First-principles data

r²SCAN run on rhombohedral Rh2Zn5 (space group R-3m) finished: bandwidth of hyperbolic dispersion = 0.00 eV, interband ε_2 averaged over 800–2500 nm = 25